DFT results

With r2SCAN, we obtain for Sn₂Rh₄Ni₂B (I4/mmm, #139) a number of electrons in occupied 3d states per Ni atom of 8.8, an occupied Ni 3d band centre relative to EF of -1.80 eV, a number of electrons in occupied 4d states per Rh atom of 8.4, an occupied Rh 4d band centre relative to EF of -2.82 eV, a number of electrons in occupied 5s states per Sn atom of 1.3 and an occupied Sn 5s band centre relative to EF of -8.40 eV.